(102)-oriented BaCdSbCl surface (P4/nmm, #129); r2SCAN; surface formation energy 0.33 J/m²
HoY3Cu4Ge4 (holmium yttrium copper germanide) (P63mc, #186); r2SCAN+rVV10; crystal density 7.23 g/cm³; ΔE vs. competing phases 2 meV per atom; D(E_F) 0.20 per eV per atom
CuSi2O5 (P2/m); r2SCAN+U+rVV10; cell volume per atom 11.4 A^3/atom
(100)-oriented Co4(CN2)N3 surface (P-4m2, #115); r2SCAN; surface formation energy 1.16 J/m²